Compound & Method & Result \\
\hline
S diffusion along Si⁴⁺–N_O–Si⁴⁺ in a-SiO2 (model B, crossing 1, ∠Si–O–Si = 114°) at strain ε = -2.1% & HSE06 hybrid DFT & activation barrier E_a for the diffusion jump 0.65 eV \\
interstitial Sb in the amorphous film of an a-Ti0.50Si0.50/Si contact (site 2, 3 Ti and 6 Si neighbors, sample 1) & HSE06 with spin–orbit coupling & E_seg (bulk → site) -0.52 eV; change in electron Schottky barrier height 0.210 eV \\
boron dopant replacing silicon at film site 11, next to 7 Ti and 2 Si atoms, in sample 7 of an amorphous Ti0.50Si0.50 contact to silicon & r2SCAN (VASP, relaxed, k points: 4) & E_seg (bulk → site) -0.42 eV; change in electron Schottky barrier height -0.046 eV; volume change on adding the dopant -12.6 Å³ \\
O/Os(1 ML)/Pt(111) (ε = +8.95%) & the mean of r2SCAN and BEEF-vdW & ΔE_ads(O, θ = 1/4 ML) -3.41 eV; adsorption energy of oxygen on increasing the coverage from 1/4 to 1/2 ML -3.89 eV; E_ads(O) from 1/2 to 1 ML -1.36 eV; surface-normal vibrational wavenumber of O at 1/4 ML 361 cm⁻¹; energy change ΔE for reversing the order of the top two layers beneath an oxygen adlayer 0.26 eV per atom \\
P-on-Si defect in atomic layer 3 (site 1, next to 4 Si atoms) of the Si/amorphous Ti0.33Si0.67 junction, sample 3 & r2SCAN meta-GGA & volume change on adding the dopant -2.24 Å³; E_res after dopant removal 0.00054 eV; magnitude of the residual volume change after removing the dopant 0.25 Å³ \\
interfacial H diffusion step in Si(001)/SiO2 (model B, entry 20, path Si⁰→Si²⁺→O, r(Si-Si) = 2.36 Å, θ(Si-O-Si) = 142°, charge = +1) & HSE06 (VASP, on relaxed structures, arrangements: 3, test path: True) & activation barrier E_a for the diffusion jump 1.63 eV \\
oxygen on Fe(110) at +8% strain & the mean of r2SCAN and BEEF-vdW & ΔE_ads(O, θ = 1/4 ML) -3.55 eV; adsorption energy of oxygen on increasing the coverage from 1/4 to 1/2 ML -2.60 eV; E_ads(O) from 1/2 to 1 ML -1.61 eV; Δφ(θ = 1/4 ML) 0.60 eV; surface-normal vibrational wavenumber of O at 1/4 ML 445 cm⁻¹; energy change ΔE for reversing the order of the top two layers beneath an oxygen adlayer 0.00 eV per atom \\
a Σ5(210) grain boundary in Cu with C in hole 2 and P for its roomy atom & LDA (CP2K, on a learned potential's structure) & specific GB resistivity γ 0.712 fΩ m² \\
O* on strained Tc(0001) (ε = +1%) & the mean of r2SCAN and BEEF-vdW & ΔE_ads(O, θ = 1/4 ML) -3.67 eV; adsorption energy of oxygen on increasing the coverage from 1/4 to 1/2 ML -3.42 eV; E_ads(O) from 1/2 to 1 ML -2.82 eV; Δφ(θ = 1/4 ML) 0.30 eV; surface-normal vibrational wavenumber of O at 1/4 ML 502 cm⁻¹; energy change ΔE for reversing the order of the top two layers beneath an oxygen adlayer 0.00 eV per atom \\
silicon jump along the CH2-Si⁴⁺-O linkage in model A of the interface between (001) silicon and SiO2 (CH2 in place of one oxygen atom, around site 19, Si-O-Si bond angles of 144° and 155°) & HSE06 (CP2K, on relaxed structures, auxiliary basis: admm-tz2p, mesh: 1) & hop reaction energy (E_FS − E_IS) 0.730 eV \\
oxidative addition of the H3Si–OCH3 bond to AlH & CCSD(T) at the basis limit & complex binding energy 53.47 kJ/mol; energy of the insertion transition state relative to the free reactants -6.82 kJ/mol; ΔE_rxn -165.51 kJ/mol \\
oxygen on Ru_ML/Pt(111) exposed to 7 L O2 at 600 K & kinetic Monte Carlo on r2SCAN (VASP) & θ_O 0.20 ML \\
oxygen on Ti(0001), after 48 L of O2 at 450 K & r2SCAN (VASP) & differential O adsorption energy at the final coverage -5.80 eV; average O adsorption energy -6.17 eV \\
H3Si-OCH3 & ωB97M-V (PySCF, basis: jun-cc-pV(Q+d)Z) & bond energy E(Si–O) 4.708 eV \\
Sb hopping along Si⁰-Si¹⁺-O at a Si(001)/SiO2 interface, model B (entry 66: Si-Si 2.44 Å, Si-O-Si 167°) & HSE06 (CP2K, on relaxed structures, arrangements: 3) & defect formation energy E_form, taking the atom in crystalline silicon as the reference 1.32 eV \\
Ge hopping along Si⁰-Si²⁺-O at a Si(110)/SiO2 interface, model A (entry 12: Si-Si 2.35 Å, Si-O-Si 137°) & HSE06 (VASP, on relaxed structures, cutoff ev: 550, fock grid: Normal, force limit: 0.02, mesh: 3) & hop reaction energy (E_FS − E_IS) -0.02 eV \\
Σ5(310) grain boundary in Mo with C in hole 1 and C in hole 3 and S for its roomy atom and S for its tight atom, in a 3-fold cell & LDA (CP2K, on a learned potential's structure) & specific GB resistivity γ 1.250 fΩ m² \\
Si atom jump along Si(0)–Si(2+)–O (entry 9, d(Si–Si) = 2.36 Å, θ(Si–O–Si) = 138°) in Si(001)/SiO2 interface model A & PET-MAD (a learned potential) & defect formation energy E_form, taking the atom in crystalline silicon as the reference 4.24 eV \\
O2 on the (111) face of platinum with 3/8 of a monolayer of O adatoms at sites away from the pair & r2SCAN (VASP) & E_act (O2 diss.) 0.54 eV; ΔE for dissociative adsorption of O2 -0.66 eV; work function before O2 adsorption 6.00 eV \\
compound F2(HO)Si–OSiH3 & MP2 (Psi4, basis: jun-cc-pV(Q+d)Z) & reaction energy ΔE_r with CF• -1.837 eV \\
atomic oxygen on the Nb(110) surface following a 1.3 L O2 exposure at 350 K & kinetic Monte Carlo on BEEF-vdW (VASP, hop ceiling: 10) & θ_O 0.31 ML \\
oxygen adlayer on a Re(0001) slab at +3% strain with the second metal layer replaced by Rh & the mean of r2SCAN and BEEF-vdW & ΔE_ads(O, θ = 1/4 ML) -3.79 eV; adsorption energy of oxygen on increasing the coverage from 1/4 to 1/2 ML -3.53 eV; E_ads(O) from 1/2 to 1 ML -3.20 eV; Δφ(θ = 1/4 ML) -0.07 eV; surface-normal vibrational wavenumber of O at 1/4 ML 485 cm⁻¹; energy change ΔE for reversing the order of the top two layers beneath an oxygen adlayer 0.21 eV per atom \\
O hopping along Si⁰-Si³⁺-O at a Si(001)/SiO2 interface, model B (entry 41: Si-Si 2.36 Å, Si-O-Si 148°) with charge +1 & HSE06 hybrid DFT & activation barrier E_a for the diffusion jump 6.21 eV \\
Ir Σ5(310) GB with B and C interstitials at sites 1 and 2, respectively & LDA (CP2K, on a learned potential's structure, grid ry: 600, mesh ang: 28, transmission mesh ang: 130) & specific GB resistivity γ 0.805 fΩ m² \\
O/Rh(1 ML)/Os(0001) (ε = -1.3%) & r2SCAN (VASP, four layers) & ΔE_ads(O, θ = 1/4 ML) -1.99 eV; surface-normal vibrational wavenumber of O at 1/4 ML 524 cm⁻¹ \\
(11-21) grain-boundary interface in ruthenium & LDA (CP2K, on a learned potential's structure, mesh ang: 28, transmission mesh ang: 130) & specific GB resistivity γ 0.411 fΩ m² \\
a Σ11(113) grain boundary in Cu with C in hole 2 & LDA (SIESTA, on a learned potential's structure, single-ζ) & specific GB resistivity γ 0.82 fΩ m² \\
Σ = 11 (332) boundary in tungsten with F and H co-segregated to the large-volume and small-volume substitutional sites respectively & r2SCAN meta-GGA & segregation energy normalized by the number of defects -1.23 eV; grain boundary expansion 1.36 Å \\
(11-24) grain boundary in ruthenium with nitrogen occupying interstitial position 2 & r2SCAN meta-GGA & segregation energy normalized by the number of defects -1.44 eV; grain boundary expansion 0.496 Å \\
Σ3(112) W grain boundary co-doped with H at interstitial position 1 and Si on the large-volume W site (3-fold cell) & r2SCAN (our DFT code, on a learned potential's structure, mesh ang: 24) & segregation energy normalized by the number of defects -0.3 eV; grain boundary energy 0.63 J m-2 \\
S-on-Si defect in atomic layer 3 (site 2, next to 4 Si atoms) of the Si/amorphous Ti0.50Si0.50 junction, sample 21 & r2SCAN meta-GGA & volume change on adding the dopant -0.00555 Å³; E_res after dopant removal 0.00094 eV; magnitude of the residual volume change after removing the dopant 0.071 Å³ \\
oxygen on Os(0001), after 7 L of O2 at 400 K & kinetic Monte Carlo on BEEF-vdW (VASP) & θ_O 0.55 ML \\